DFT results

Compound & Symmetry & Case & Functional & Remark & Result \\
\hline
Ga₂NP & Pmc2₁, #26 & (110) surface plane, 12.1 Å slab & HISS & - & ionisation energy 6.03 eV \\
Ga₂Y₂Se & R3̄m, #166 & (112̄0) surface plane, 6.1 Å slab & GGA-PBEsol & - & N(E) within ~0.2 eV of E_F 0.684 states/eV per atom \\
calcium tungstate (CaWO₄) & I4₁/amd, #141 & (100) surface plane, 11.0 Å slab & HISS & - & E_vac − E_CBM 2.60 eV \\
Al₆NP₄As & Pm, #6 & - & r²SCAN & - & lattice parameter a 6.511 Å; cell length b 3.771 Å; c 9.230 Å \\
Tl₂KCsSe₄ & I422, #97 & - & HSE03 & - & cell volume per atom 33.1 Å³ per atom \\
KPO2F2 & Pnma & neutral O interstitial, 24-atom cell & HSE & - & maximum atomic displacement in the host lattice 0.608 Å \\
Hf3TiSe5Te3 & P3m1 & - & HSE06+D3(BJ) & - & N(E) within ~0.4 eV of E_F 0.187 states/eV per atom \\
Cd₅S₂Se₃ & Cm, #8 & neutral vacancy on the Se sublattice (site 2 of 3), relative to the pure elements, supercell of 30 atoms & r2SCAN+rVV10 & - & E_f 2.89 eV \\
VTi₂O₅ & C2/c, #15 & neutral vacancy on the O sublattice (next to 3 Ti and 1 V), supercell size: 32 atoms & GGA-PBEsol & doubtful: it relaxed to a cell whose proportions differ from the given one's by over 8% & total spin magnetic moment of the cell 9.755 μ_B; largest on-site spin moment 1.609 μ_B \\
Mo₃NbTa₄ & Pmmm, #47 & - & HSE & - & N(E) within ~0.4 eV of E_F 0.805 states/eV per atom \\
3R-CaGe2 & R-3m & (11-20) surface, 7.9 Å film & GGA-PBEsol & - & surface energy σ 1.00 J m-2 \\
CuPtBa & P6̄m2, #187 & substitutional Ni impurity at the Pt site, 1 out of 8 & r2SCAN+rVV10 & - & substitution energy 1.83 eV \\
GaScY & P4/nmm, #129 & - & GGA-PBEsol & - & C33 99.98 GPa; C44 28.15 GPa; ν_H 0.352 \\
W3Cr2N5 & P-6m2 & neutral W vacancy (site 1 of 2), 40-atom cell & HSE & - & N(E) within ~0.4 eV of E_F 0.423 states/eV per atom \\
Co2AuAgSn4 & P2/m & neutral Ag vacancy, 32-atom cell, from the pure elements & DFT-LDA & doubtful: it includes the strain energy of another functional's geometry & E_f 1.14 eV \\
NbHf₂TiO₈ & P1, #1 & - & OFR2 & - & N(E) within ~0.4 eV of E_F 0.309 states/eV per atom; DOS spin polarization near E_F 61.53 %; largest on-site spin moment 0.480 μ_B \\